First-principles data

Task: estimate the DFT (r2SCAN) result for Ag2F6Th (space group Immm).
Answer: main component V_zz of the EFG tensor at Ag -1.17 ×10²¹ V/m², (V_xx − V_yy)/V_zz at the Ag site 0.69, main component V_zz of the EFG tensor at Th -18.9 ×10²¹ V/m², (V_xx − V_yy)/V_zz at the Th site 0.89, absolute value of eQV_zz/h at the thorium nucleus 1421 MHz and position of the highest-frequency peak in the thorium NQR spectrum 382 MHz

Q: What does DFT (r2SCAN) give for O6Rb3RhSr2 (space group C2/m)?
A: The electron effective mass is 4.70 m₀.

Task: estimate the DFT (r2SCAN) result for As2CaLaPt2 (space group P-3m1).
Answer: ε′(633 nm) -0.37 and optical dielectric constant (imaginary part, 633 nm) 8.8

Q: What does DFT (r2SCAN) give for W2Ni3Ir4 (space group C2/m)?
A: The color coordinate L* is 81, the a* (CIELAB colour) is 1, the CIELAB b* is -2 and the C* is 2.